First-principles data

Compound & Space group & System & Theory & Calculated VBM–CBM gap [eV] \\
\hline
orthorhombic WTiO$_{4}$ & Cmmm, orthorhombic & uniaxially strained by +3.6% along [100], zero transverse strain & PBE & 0.0 \\